HISS predicts that N on O's site near the interface of amorphous Al2O3 on amorphous InGa3Zn2O8 (1.1 Å into the amorphous InGa3Zn2O8 from interface 1, at a site bonded to 2 Ga + 1 In) (remark: one site in one model; a metastable level in HSE06; the same calculation in HSE06 missed its lab check) has a (0/-1) charge transition level above the VBM of amorphous InGa3Zn2O8 of 2.34 eV.